First-principles data

Q: What does r2SCAN give for the (001) surface of TiAl2 in I41/amd (18.1 Å film)?
A: The work function is 4.35 eV.